Calculated properties

According to transition-state theory with Eckart tunneling on ωB97M-V//ωB97X-D3(BJ), the gas-phase protolysis NiCp2 + HCl → NiCpCl + CpH (remark: this method missed its lab check on rates; part of the path wasn't followed, so the barrier may be higher) has a log10 of the rate constant in cm³ molecule⁻¹ s⁻¹ (100 °C, high-pressure limit) of -20.4, a log10 of the rate constant in cm³ molecule⁻¹ s⁻¹ (200 °C, high-pressure limit) of -18.6, a log10 of the rate constant in cm³ molecule⁻¹ s⁻¹ (300 °C, high-pressure limit) of -17.5 and a log10 of the rate constant in cm³ molecule⁻¹ s⁻¹ (400 °C, high-pressure limit) of -16.6.
At the transition-state theory with Eckart tunneling on r2SCAN-D4//ωB97X-D3(BJ) level, the gas-phase oxidative addition Ru(cod)(CO)2 + H2 → RuH2(cod)(CO)2 (cod: 1,5-cyclooctadiene) (remark: the same calculation in ωB97M-V missed its lab check on rates; in ωB97M-V at 300 °C it's limited by collisions, so only an upper bound; overstated, as the saddle lies below the reactants; may be far slower at low pressure) shows a log10 of the rate constant in cm³ molecule⁻¹ s⁻¹ (100 °C, high-pressure limit) of -8.8, a log10 of the rate constant in cm³ molecule⁻¹ s⁻¹ (200 °C, high-pressure limit) of -8.8, a log10 of the rate constant in cm³ molecule⁻¹ s⁻¹ (300 °C, high-pressure limit) of -8.9 and a log10 of the rate constant in cm³ molecule⁻¹ s⁻¹ (400 °C, high-pressure limit) of -9.2.
At the transition-state theory with Eckart tunneling on ωB97M-V//ωB97X-D3(BJ) level, the gas-phase insertion MoH2Cp2 + SiH2 → MoH(SiH3)Cp2 (remark: this method missed its lab check on rates; in ωB97M-V at 300 °C it's limited by collisions, so only an upper bound; overstated, as the saddle lies below the reactants; may be far slower at low pressure) shows a log10 of the rate constant in cm³ molecule⁻¹ s⁻¹ (100 °C, high-pressure limit) of -9.4, a log10 of the rate constant in cm³ molecule⁻¹ s⁻¹ (200 °C, high-pressure limit) of -9.3, a log10 of the rate constant in cm³ molecule⁻¹ s⁻¹ (300 °C, high-pressure limit) of -9.4 and a log10 of the rate constant in cm³ molecule⁻¹ s⁻¹ (400 °C, high-pressure limit) of -9.6.
At the transition-state theory with Eckart tunneling on PW6B95-D3(BJ)//ωB97X-D3(BJ) level, the gas-phase reaction MoOCl4 + SiH(OSiH3)3 → MoH(OSi(OSiH3)3)Cl4 (second reactant: a molecular model of a hydride; surface modeled: silica) (remark: not checked against measurements) shows a log10 of the rate constant in cm³ molecule⁻¹ s⁻¹ (100 °C, high-pressure limit) of -27.7, a log10 of the rate constant in cm³ molecule⁻¹ s⁻¹ (200 °C, high-pressure limit) of -25.3, a log10 of the rate constant in cm³ molecule⁻¹ s⁻¹ (300 °C, high-pressure limit) of -23.7 and a log10 of the rate constant in cm³ molecule⁻¹ s⁻¹ (400 °C, high-pressure limit) of -22.5.
At the transition-state theory with Eckart tunneling on PBE0-D3(BJ)//ωB97X-D3(BJ) level, the gas-phase reaction HfI4 + B(OH)(OSiH3)2 → Hf(OB(OSiH3)2)I3 + HI (second reactant: a molecular model of boron's hydroxyl; surface modeled: silica) (remark: not checked against measurements; another of the model's groups binds in the highest saddle, which may lie too low) shows a log10 of the rate constant in cm³ molecule⁻¹ s⁻¹ (100 °C, high-pressure limit) of -16.7, a log10 of the rate constant in cm³ molecule⁻¹ s⁻¹ (200 °C, high-pressure limit) of -16.5, a log10 of the rate constant in cm³ molecule⁻¹ s⁻¹ (300 °C, high-pressure limit) of -16.3 and a log10 of the rate constant in cm³ molecule⁻¹ s⁻¹ (400 °C, high-pressure limit) of -16.2.
At the transition-state theory with Eckart tunneling on PW6B95-D3(BJ)//ωB97X-D3(BJ) level, the gas-phase reaction CH3CH2SH + Si(OCH3)(OSiH3)3 → CH3OH + Si(OSiH3)3(SCH2CH3) (second reactant: a molecular model of a methoxy group; surface modeled: silica) (remark: not checked against measurements) shows a log10 of the rate constant in cm³ molecule⁻¹ s⁻¹ (100 °C, high-pressure limit) of -34.0, a log10 of the rate constant in cm³ molecule⁻¹ s⁻¹ (200 °C, high-pressure limit) of -30.4, a log10 of the rate constant in cm³ molecule⁻¹ s⁻¹ (300 °C, high-pressure limit) of -28.0 and a log10 of the rate constant in cm³ molecule⁻¹ s⁻¹ (400 °C, high-pressure limit) of -26.3.
At the transition-state theory with Eckart tunneling on PBE0-D3(BJ)//ωB97X-D3(BJ) level, the Ta((CH$_{3}$)$_{3}$CN)(N(CH$_{3}$)$_{2}$)3 + NH$_{3}$ → Ta((CH$_{3}$)$_{3}$CNH)(N(CH$_{3}$)$_{2}$)3(NH$_{2}$) addition channel in the gas phase (remark: not checked against measurements; may be far slower at low pressure) shows a log10 of the rate constant in cm³ molecule⁻¹ s⁻¹ (100 °C, high-pressure limit) of -20.3, a log10 of the rate constant in cm³ molecule⁻¹ s⁻¹ (200 °C, high-pressure limit) of -19.0, a log10 of the rate constant in cm³ molecule⁻¹ s⁻¹ (300 °C, high-pressure limit) of -18.1 and a log10 of the rate constant in cm³ molecule⁻¹ s⁻¹ (400 °C, high-pressure limit) of -17.3.
According to transition-state theory with Eckart tunneling on r2SCAN-D4//ωB97X-D3(BJ), the gas-phase silylation Ta((CH3)3CN)(N(CH3)2)3 + Si2H6 → Ta((CH3)3CN)(N(CH3)2)2(SiH3) + SiH3N(CH3)2 (remark: not checked against measurements) has a log10 of the rate constant in cm³ molecule⁻¹ s⁻¹ (100 °C, high-pressure limit) of -24.6, a log10 of the rate constant in cm³ molecule⁻¹ s⁻¹ (200 °C, high-pressure limit) of -22.8, a log10 of the rate constant in cm³ molecule⁻¹ s⁻¹ (300 °C, high-pressure limit) of -21.6 and a log10 of the rate constant in cm³ molecule⁻¹ s⁻¹ (400 °C, high-pressure limit) of -20.7.
According to transition-state theory with Eckart tunneling on ωB97M-V//ωB97X-D3(BJ), the gas-phase ligand exchange TiBr4 + Si2H6 → TiHBr3 + SiH3SiH2Br (remark: not checked against measurements) has a log10 of the rate constant in cm³ molecule⁻¹ s⁻¹ (100 °C, high-pressure limit) of -30.1, a log10 of the rate constant in cm³ molecule⁻¹ s⁻¹ (200 °C, high-pressure limit) of -26.6, a log10 of the rate constant in cm³ molecule⁻¹ s⁻¹ (300 °C, high-pressure limit) of -24.3 and a log10 of the rate constant in cm³ molecule⁻¹ s⁻¹ (400 °C, high-pressure limit) of -22.7.
At the transition-state theory with Eckart tunneling on ωB97M-V//ωB97X-D3(BJ) level, the gas-phase protolysis BBr3 + HCOOH → BBr2OCHO + HBr (remark: this method missed its lab check on rates; overstated, as the saddle lies below the reactants) shows a log10 of the rate constant in cm³ molecule⁻¹ s⁻¹ (100 °C, high-pressure limit) of -13.1, a log10 of the rate constant in cm³ molecule⁻¹ s⁻¹ (200 °C, high-pressure limit) of -13.4, a log10 of the rate constant in cm³ molecule⁻¹ s⁻¹ (300 °C, high-pressure limit) of -13.6 and a log10 of the rate constant in cm³ molecule⁻¹ s⁻¹ (400 °C, high-pressure limit) of -13.6.
At the transition-state theory with Eckart tunneling on r2SCAN-D4//ωB97X-D3(BJ) level, the gas-phase ligand exchange TiCpCl3 + Si2H6 → TiHCpCl2 + SiH3SiH2Cl (remark: not checked against measurements) shows a log10 of the rate constant in cm³ molecule⁻¹ s⁻¹ (100 °C, high-pressure limit) of -30.8, a log10 of the rate constant in cm³ molecule⁻¹ s⁻¹ (200 °C, high-pressure limit) of -27.6, a log10 of the rate constant in cm³ molecule⁻¹ s⁻¹ (300 °C, high-pressure limit) of -25.6 and a log10 of the rate constant in cm³ molecule⁻¹ s⁻¹ (400 °C, high-pressure limit) of -24.1.
According to transition-state theory with Eckart tunneling on PW6B95-D3(BJ)//ωB97X-D3(BJ), the gas-phase abstraction CoCl2 + CH3 → CoCl + CH3Cl (remark: not checked against measurements; part of the path wasn't followed, so the barrier may be higher) has a log10 of the rate constant in cm³ molecule⁻¹ s⁻¹ (100 °C, high-pressure limit) of -15.1, a log10 of the rate constant in cm³ molecule⁻¹ s⁻¹ (200 °C, high-pressure limit) of -14.0, a log10 of the rate constant in cm³ molecule⁻¹ s⁻¹ (300 °C, high-pressure limit) of -13.6 and a log10 of the rate constant in cm³ molecule⁻¹ s⁻¹ (400 °C, high-pressure limit) of -13.3.
According to transition-state theory with Eckart tunneling on r2SCAN-D4//ωB97X-D3(BJ), the gas-phase reaction MoO2Br2 + SiH(OSiH3)3 → MoH(O)(OSi(OSiH3)3)Br2 (second reactant: a molecular model of a hydride; surface modeled: silica) (remark: not checked against measurements) has a log10 of the rate constant in cm³ molecule⁻¹ s⁻¹ (100 °C, high-pressure limit) of -25.0, a log10 of the rate constant in cm³ molecule⁻¹ s⁻¹ (200 °C, high-pressure limit) of -23.2, a log10 of the rate constant in cm³ molecule⁻¹ s⁻¹ (300 °C, high-pressure limit) of -22.0 and a log10 of the rate constant in cm³ molecule⁻¹ s⁻¹ (400 °C, high-pressure limit) of -21.1.
According to transition-state theory with Eckart tunneling on ωB97M-V//ωB97X-D3(BJ), the gas-phase reaction Mo(cyclo[CH2CHCHCHCHCHCH])(CO)2 + SiH3OH → MoH(cyclo[CH2CHCHCHCHCHCH])(OSiH3)(CO)2 (second reactant: a molecular model of a lone silanol, in its smallest model; surface modeled: silica) (remark: not checked against measurements) has a log10 of the rate constant in cm³ molecule⁻¹ s⁻¹ (100 °C, high-pressure limit) of -16.1, a log10 of the rate constant in cm³ molecule⁻¹ s⁻¹ (200 °C, high-pressure limit) of -15.9, a log10 of the rate constant in cm³ molecule⁻¹ s⁻¹ (300 °C, high-pressure limit) of -15.8 and a log10 of the rate constant in cm³ molecule⁻¹ s⁻¹ (400 °C, high-pressure limit) of -15.6.
According to transition-state theory with Eckart tunneling on PW6B95-D3(BJ)//ωB97X-D3(BJ), the gas-phase ligand exchange Cu(P(CH3)3)(acac) + AlH3 → CuH(P(CH3)3) + AlH2(acac) (acac: acetylacetonate) (remark: not checked against measurements; in ωB97M-V at 300 °C it's limited by collisions, so only an upper bound; overstated, as the saddle lies below the reactants) has a log10 of the rate constant in cm³ molecule⁻¹ s⁻¹ (100 °C, high-pressure limit) of -9.4, a log10 of the rate constant in cm³ molecule⁻¹ s⁻¹ (200 °C, high-pressure limit) of -9.3, a log10 of the rate constant in cm³ molecule⁻¹ s⁻¹ (300 °C, high-pressure limit) of -9.3 and a log10 of the rate constant in cm³ molecule⁻¹ s⁻¹ (400 °C, high-pressure limit) of -9.2.
At the transition-state theory with Eckart tunneling on PBE0-D3(BJ)//ωB97X-D3(BJ) level, the gas-phase reaction Si(CH3)3(NHSi(CH3)3) + Si(OH)(OSiH3)3 → Si(OH)(CH3)3 + Si(CH3)3(NHSi(OSiH3)3) (second reactant: a molecular model of a lone silanol; surface modeled: silica) (remark: not checked against measurements) shows a log10 of the rate constant in cm³ molecule⁻¹ s⁻¹ (100 °C, high-pressure limit) of -32.5, a log10 of the rate constant in cm³ molecule⁻¹ s⁻¹ (200 °C, high-pressure limit) of -29.8, a log10 of the rate constant in cm³ molecule⁻¹ s⁻¹ (300 °C, high-pressure limit) of -28.0 and a log10 of the rate constant in cm³ molecule⁻¹ s⁻¹ (400 °C, high-pressure limit) of -26.6.